clean (101) facet of anatase-phase TiO2, ordered monolayer of the alcohol C8H18O (R-OH → RO* + H*, R = octyl, H* on a surface anion), molecular coverage 2.58 nm⁻², 1 per periodic cell
functional: r2SCAN+rVV10 on rev-vdW-DF2 geometries
remark: this kind of calculation missed its lab check; such changes were mostly too negative; protons moved, so the layer isn't quite the equation's product
change in work function on coating (the step in the vacuum level, with no band bending): -1.36 eV

[1-210] symmetric tilt grain boundary with (10-11) boundary plane in hcp Re
functional: GGA-PBEsol
remark: the same calculation in r2SCAN missed its lab check
grain boundary energy: 0.393 J/m²